Calculations on the gas-phase reaction TiCl3Br → TiCl2Br + Cl with a collision-limit estimate on ωB97M-V//PBE0-D3(BJ) (remark: not checked against measurements) yield a log10 of an upper bound on the high-pressure rate constant in s⁻¹ at 200 °C of -21.3, a log10 of an upper bound on the high-pressure rate constant in s⁻¹ at 300 °C of -14.6 and a log10 of an upper bound on the high-pressure rate constant in s⁻¹ at 400 °C of -9.9.
Calculations on *SiH2F2 → *SiH2F + *F on Mo3Si(110) (Si-terminated) with RPBE//rev-vdW-DF2 yield a forward barrier Ea,fwd, referenced to the adsorbed reactant of 0.73 eV and an ETS − E(gas-phase reactant) of -0.14 eV.
Calculations on YAu2 in I4/mmm, No. 139 with r2SCAN + Boltzmann transport (remark: this method missed its lab check) yield an electron-phonon resistivity at 295 K along [100] of 12.1 μΩ·cm, an electrical resistivity due to phonon scattering at 295 K, current along c of 8.87 μΩ·cm and an orientationally averaged phonon-limited resistivity at 295 K of 10.8 μΩ·cm.
With r2SCAN-D4//PBE0-D3(BJ), we obtain for the gas-phase reaction RuO4 → RuO2 + O2 (remark: not checked against measurements; the program warned about an electronic state) a ΔrH(298 K) of 399.5 kJ/mol.
With PBEsol on rescaled r2SCAN geometries, we obtain for a suspended (112)-oriented film, 0.69 nm in thickness, of Al3Ti in I4/mmm, No. 139 (D022 structure, 3 atomic layers, 300 K, current along [1-10]) (remark: not checked against measurements; functionals differ widely on its moments) a conductance per unit width in the ballistic limit (Fermi energy shifted by -0.2 eV) of 4.64 G₀/nm, a conductance per unit width in the ballistic limit (Fermi energy shifted by -0.1 eV) of 5.06 G₀/nm, a conductance per unit width in the ballistic limit (Fermi energy shifted by +0.1 eV) of 4.14 G₀/nm and a conductance per unit width in the ballistic limit (Fermi energy shifted by +0.2 eV) of 3.17 G₀/nm.
With r2SCAN with HSE06 band edges, we obtain for a substitutional calcium impurity (CaSi) in Si (chemical potentials referenced to the elemental phases) (remark: not converged with the cell's size; not checked against measurements) a formation energy for EF in the middle of the band gap of 3.08 eV and an energetically most favorable charge state, Fermi level halfway between VBM and CBM of 0.00 e.
Calculations on SiCl on Si-terminated t-WSi2(112) (slab cell with a surface area of 1.24 nm²) with optB88-vdW//rev-vdW-DF2 (remark: not checked against measurements) yield an E_f/adsorbate (mean) at 0.8 per nm², gas references SiH4, HCl and H2 of -1.08 eV, an E_f/adsorbate (mean) at 3.2 per nm², gas references SiH4, HCl and H2 of -1.23 eV and an E_f/adsorbate (mean) at 8.0 per nm², gas references SiH4, HCl and H2 of -1.18 eV.
Calculations on one Ti atom on free-standing monolayer GaS with one S vacancy in the upper face (where it lands from below) with r2SCAN+rVV10 (remark: this method missed its lab check) yield a height above the mid-plane of the sheet of -3.67 angstrom.
Calculations on interstitial Si in TiSi2 in Fddd (with a the shortest axis and c the longest) with PBEsol + dilute-defect thermodynamics (remark: not checked against measurements; a host atom left its site as it relaxed) yield an effective defect formation energy in the stoichiometric compound at low temperature of 2.53 eV.
With r2SCAN meta-GGA, we obtain for the (311) twin boundary in β-Sn (remark: not checked against measurements; r2SCAN puts another bulk phase lower; the work of separation may be too high; the cut leaves faces that lie above the crystal's plain ones; may depend on the cell's size; the boundary is a wide layer) a W_sep of 0.75 J/m2.
Calculations on a single Al atom on free-standing graphene with a three-atom vacancy with rev-vdW-DF2 on r2SCAN+rVV10 geometries (remark: the same calculation in r2SCAN+rVV10 missed its lab check) yield a binding energy at the most stable site, relative to the free atom (positive = bound) of 5.81 eV, a saddle-point energy for permeation relative to the free atom of -5.64 eV, an energy of the most strongly bound site measured from the adatom state on the pristine sheet of -4.67 eV and an ETS for penetration vs. adatom on the pristine sheet of -4.49 eV.
With r2SCAN ΔSCF, we obtain for a Ga atom (with a share of the trapped electrons; neighbours O at 1.81, 1.88 and 1.89 Å; nearest metal In at 2.58 Å; 2.74 Å from the defect) at interstitial H (charge -1; as a hydroxyl; nearest metals Ga at 2.6 Å, Ga at 2.6 Å, Ga at 2.7 Å, Ga at 2.8 Å and Ga at 2.8 Å) in amorphous In-Ga oxide (In:Ga = 1:5) (remark: not checked against measurements; a learned potential made the glass; metals trap two of the electrons, and in HSE06 such forms are almost never as stable as charge +1; includes a lasting rearrangement of the glass; without the cell's charged background, about 0.2 eV higher per unit of positive charge) a core-electron binding energy shift ΔCEBE of Ga 2p from the Ga mean in the defect-free film of -0.54 eV.
With B3LYP-D4/C-PCM, we obtain for the first transition state in the aqueous cleavage of the Ge-H bond of Ge(GeH3)2F-H (a cluster model of germanium) by OH⁻ (3 further explicit waters, etchant at 1 mol/L, associative path; at this point: Ge-O forms and 2 H transfers) a d(Ge–H) for the bond to the leaving group of 1.541 angstrom, a magnitude of the imaginary frequency ν‡ of 815 1/cm, a forming Ge–O bond distance of 2.557 angstrom and an attack angle relative to the bond to the leaving group of 79 °.
Calculations on gaseous PbMe4 (name: tetramethyllead) with binary-encounter-Bethe (BEB) theory on Hartree-Fock orbitals with an ωB97M-V threshold (remark: not checked against measurements; too low, as an outer core shell is left out) yield a total ionization cross section at an incident electron energy of 70 eV of 17.0 Å², a total ionization cross section at an incident electron energy of 100 eV of 16.1 Å², a total ionization cross section at an incident electron energy of 200 eV of 12.3 Å², a total ionization cross section at an incident electron energy of 500 eV of 7.00 Å² and a total ionization cross section at an incident electron energy of 1000 eV of 4.19 Å².
Calculations on polar orthorhombic (Pca21) ZrO2 with Ga on 12.5% of the cation sites and F on 6.25% of the anion sites (stress-free, one quasi-random Zr28Ga4O60F4 cell) with r2SCAN+rVV10 (remark: not checked against measurements) yield a computed band gap (counting any defect levels) of 4.43 eV.
With r2SCAN+SOC, we obtain for Lu6Ni2Ga in Immm (r2SCAN structure, axes a < b < c) a product of bulk resistivity and electron mean free path for current along a, with constant mean free path of 27.1 ×10⁻¹⁶ Ω m², a b-axis ρ₀λ figure of merit in the constant-mean-free-path approximation of 37.6 ×10⁻¹⁶ Ω m², a resistivity–mean free path product for transport along c, constant-λ approximation of 51.2 ×10⁻¹⁶ Ω m² and a ρλ product (constant mean free path, from the direction-averaged conductivity) of 36.2 ×10⁻¹⁶ Ω m².
Calculations on the gas-phase dissociative ionization e⁻ + HfH(NMe2)3 → HfH(NMe2)2 + NMe2⁺ + 2 e⁻ with r2SCAN-D4//ωB97X-D3(BJ) (remark: not checked against measurements; a ground state's spin is unsure; the ion is taken intact, though it has a lower isomer) yield a thermochemical threshold Eth(0 K) of 12.64 eV.
With r2SCAN+rVV10, we obtain for Br2 on (2×1) Si0.5Ge0.5(100) with the dimer dangling bonds saturated by hydrogen, one H per dimer atom (molecularly adsorbed at 0.82 per nm²) (remark: one random arrangement of the alloy; at best metastable, as a reacted form is lower in r2SCAN+rVV10) a Bader net charge on the adsorbed molecule or its fragments of -0.18 e and a change in vacuum level on adsorption of 0.45 eV.
With r2SCAN-D4//ωB97X-D3(BJ), we obtain for the gas-phase dissociative ionization e⁻ + AlMe2F → AlMeF + CH3⁺ + 2 e⁻ (remark: not checked against measurements) a thermochemical threshold Eth(0 K) of 13.43 eV.
Calculations on the gas-phase dissociation TiCl(NH2)3 → TiCl(NH2)2 + NH2 with r2SCAN-D4//ωB97X-D3(BJ) (remark: not checked against measurements) yield a bond strength (BDE, 0 K) of 3.61 eV.
With HSE06 hybrid DFT, we obtain for a regular C-C bond with added F near the interface of SiO2 on the polar faces of 4H-SiC (model 4) (1.1 Å deep in 4H-SiC, interface 1, Si-face (0001) 4H-SiC/SiO2) (remark: one site in one model; shallow levels aren't counted; the passivant doesn't stay bonded at the defect; the defect moves or rebonds away from this site) a thermodynamically stable charge state with EF at the 4H-SiC valence band maximum of 1 e and a defect charge state with the Fermi level at the conduction band edge of 4H-SiC of -1 e.
Calculations on solid Sn(C7H15N2O)2 (C7H15N2O has SMILES CN(C)C([O-])=NC(C)(C)C) (molecular crystal, space group P-1, Z = 2 in the primitive cell) with rev-vdW-DF2 (remark: this method missed its lab check on differences between like compounds; probably too high, as the crystal has no thermal expansion or disorder) yield a molar sublimation entropy Δ_subS_m(298 K, 1 bar) of 246 J/(mol K).
With r2SCAN+rVV10, we obtain for a shorted capacitor of tetragonal (P4mm) BaTiO3 (001) between RuO2-ended SrRuO3(001) electrodes (17 cation planes thick, ending in BaO, cubic perovskite SrRuO3 strained to fit the film, abrupt single-domain model) (remark: the same calculation in HSE06 missed its lab check; sensitive to spin) an n-type Schottky barrier with polarisation pointing away from the interface of 1.07 eV, a conduction-band offset from the electrode Fermi level (P toward the interface) of 0.31 eV, a hole Schottky barrier height with polarization pointing away from the interface of 1.13 eV and a hole SBH at the interface on the head side of the polarization vector of 1.89 eV.
Calculations on the gas-phase electron–SiFBr2 collision process yielding the SiFBr⁺ fragment ion, a neutral Br atom and 2 free electrons with r2SCAN-D4//ωB97X-D3(BJ) (remark: not checked against measurements) yield a thermochemical threshold Eth(0 K) of 12.02 eV.